Simulation summary

BN [F-43m], (110) surface, 5.1 Å film | WC | VBM depth below vacuum 6.37 eV